Calculated properties

LAK on r²SCAN geometries predicts that a Zn atom (bonded to 4 O; to 5 O without the defect; 2.48 Å from the defect) at an O vacancy (charge 0; the missing O was bonded to 3 In and 1 Zn; nearest metals In at 1.5 Å, In at 2.0 Å, In at 2.4 Å, Zn at 2.5 Å and Zn at 3.1 Å) in am-InGaZnO4 (remark: such values missed their lab check; a learned potential made the glass) has a ⁶⁷Zn quadrupolar coupling constant C_Q of 23.3 MHz.